Simulation summary

Within MACE-MPA-0+D3(BJ) (machine-learned potential), TaLaPb2O6 (R-3) is found to have a bulk modulus B0 of 114 GPa. Au2O3Cl (R-3m) was studied in SevenNet-0 (machine-learned potential), where its bulk modulus B0 equals 65 GPa.